a-SiO2 with an OH site density of 4.1 sites/nm², reaction [CH3O3S]* + MoO2Cl2 → Cl* + [CH3O3S]MoO2Cl at a full inhibitor layer of methanesulfonic acid (bound by MeSO3H + OH* → CH3SO3* + H2O; 3.4 per nm²), less one molecule per cell,, cell footprint 1.45 nm², gas pressure set to 10 Pa | transition-state theory on ωB97M-V//r2SCAN+rVV10 (remark: not checked against measurements; one patch of a glass that a learned potential made; the slab has a lower form; with estimated vibrations) | log10 of the net rate per site in s⁻¹, ignoring competing reactions (250 °C): -8.2 | log10 of the net rate per site in s⁻¹, ignoring competing reactions (400 °C): -6.6 | log10 of the net rate per site in s⁻¹, ignoring competing reactions (550 °C): -5.5